wurtzite ZnO (space group P63mc), Au on Zn's site, in its lowest form at each charge by HSE (remark: not checked against measurements) => transition level above the valence band top at a hydrostatic volume change of -1.5% (0/-1) 1.561 eV, transition level above the valence band top at a hydrostatic volume change of +1.5% (0/-1) 1.507 eV, transition level above the valence band top at +2% biaxial strain in the (001) plane (0/-1) 1.581 eV, transition level above the valence band top at -1% strain under uniaxial stress along [100] in the most favourable orientation (0/-1) 1.524 eV, transition level above the valence band top at +1% strain under uniaxial stress along [100] in the most favourable orientation (0/-1) 1.552 eV
Si, defect pair of substitutional Al and substitutional Te, most stable configuration of each charge state by HSE => transition level above the valence band top at a hydrostatic volume change of -1.5% (+1/0) 1.048 eV, transition level above the valence band top at a hydrostatic volume change of +1.5% (+1/0) 1.076 eV, transition level above the valence band top at -1% strain under uniaxial stress along [110] in the most favourable orientation (+1/0) 0.966 eV, transition level above the valence band top at +1% strain under uniaxial stress along [110] in the most favourable orientation (+1/0) 0.999 eV